Computed values

According to transition-state theory on r2SCAN+rVV10 (no better than guessing on published processes), the initial uptake of bis(ethylcyclopentadienyl)ruthenium after the inhibitor (dimethylamino)trimethylsilane (100 Pa; a full layer wherever it stays) on adsorbate-free W(110) against model SiOCH (methylated a-SiO₂, 2.8 Si-bound CH₃ and 1.4 OH per square nanometre) (10 Pa precursor partial pressure) (remark: this method missed its lab check on sticking probabilities; first steps on ideal surfaces, not a film's selectivity; one patch of a glass that a learned potential made; the slab may have a lower form; this approach missed its lab check on selectivity; uptake on W(110) may be too high) has a log10 of the uptake selectivity for W(110) over SiOCH (ratio of rates) at 150 °C of 15.8, a log10 of the uptake selectivity for W(110) over SiOCH (ratio of rates) at 250 °C of 11.6 and a log10 of the uptake selectivity for W(110) over SiOCH (ratio of rates) at 350 °C of 9.0.